Simulation summary

With MACE-MPA-0 (machine-learned potential), we obtain for V6Mo3Al2Zn in Immm a formation energy of -0.1 eV per atom.

Calculations on TiPdRhGa in I-4m2 with PET-OMAD-S (machine-learned potential) yield a formation energy of -0.8 eV per atom.

Calculations on SbAl3P4 in P3m1 with PET-OMat-S (machine-learned potential) yield a formation energy of -0.3 eV per atom.

With optPBE-vdW, we obtain for TaW2Mo in Imm2 a formation energy of -0.1 eV per atom.

Calculations on Fe3RuSi4 in Im-3m with RPA@r²SCAN yield a formation energy of -0.3 eV per atom.

Calculations on ordered Cd0.375Hg0.625S0.75Se0.25 in P3m1 with r²SCAN+D3(BJ) (remark: doubtful: it includes the strain energy of another functional's geometry) yield a formation energy of -0.5 eV per atom.

Calculations on AuAlSeS in P-1 with DFT-PBEsol yield a formation energy of -0.6 eV per atom.

Calculations on Y2S2Te in Immm with optB88-vdW (remark: doubtful: it includes the strain energy of another functional's geometry) yield a formation energy of -2.1 eV per atom.

Calculations on Ba2CaSeO6 in Fm-3m with DFT (LDA) yield a formation energy of -2.6 eV per atom.

Calculations on Ga2AlN2P in Cm with DFT-PBEsol yield a formation energy of -0.6 eV per atom.

With PET-OMat-S (machine-learned potential), we obtain for La2BiSb in P4/mmm a formation energy of -1.1 eV per atom.

Calculations on Ga5Sn in Cmmm with DFT-r2SCAN yield a formation energy of 0.2 eV per atom.

Calculations on ordered Na2Se0.25S0.75 in Pm-3m with DFT-r2SCAN yield a formation energy of -1.3 eV per atom.

Calculations on Rb5CuO2Te in P4/mmm with mBEEF yield a formation energy of -1.2 eV per atom.

With DFT-HSE06, we obtain for GaB2AlN3As in Pm a formation energy of -0.4 eV per atom.

Calculations on In6As5Sb in Pmm2 with PET-OMat-S+D3(BJ) (machine-learned potential) yield a formation energy of -0.1 eV per atom.

With PET-OMat-S (machine-learned potential), we obtain for Sr2P in Pnnm a formation energy of -0.8 eV per atom.

With optB88-vdW, we obtain for ordered Ga0.8Al0.2Sb in R3m (remark: doubtful: it includes the strain energy of another functional's geometry) a formation energy of -0.2 eV per atom.

With SevenNet-l3i5 (machine-learned potential), we obtain for BaRh2Sn2 in I4/mmm a formation energy of -0.6 eV per atom.

With MACE-MPA-0 (machine-learned potential), we obtain for CsRb3Pd2H8 in P-4 a formation energy of -0.3 eV per atom.

Calculations on WTi3N4 in Pmm2 with mBEEF (remark: doubtful: it includes the strain energy of another functional's geometry) yield a formation energy of -1.3 eV per atom.

Calculations on TiNiCuAl in P63mc with DFT-PBEsol yield a formation energy of -0.4 eV per atom.

With DFT-PBEsol, we obtain for CsAlBiH in P3m1 a formation energy of -0.3 eV per atom.

Calculations on HfWO5 in Amm2 with DFT-HSE06 yield a formation energy of -2.6 eV per atom.